Task: estimate the r2SCAN+rVV10, averaged at 300 K result for SiPCl in P-3m1.
Answer: mean hole effective mass m_h* 0.91 m0

Q: What does r2SCAN, averaged at 300 K give for willemite-II Si3N4 in I-43d, No. 220?
A: The mean hole effective mass m_h* is 1.46 m0.

Task: estimate the r2SCAN+rVV10, averaged at 300 K result for GaPBr in P-3m1, No. 164.
Answer: mean hole effective mass m_h* 0.74 m0

Task: estimate the r2SCAN, averaged at 300 K result for ScAuO2 in R-3m, No. 166.
Answer: mean hole effective mass m_h* 0.49 m0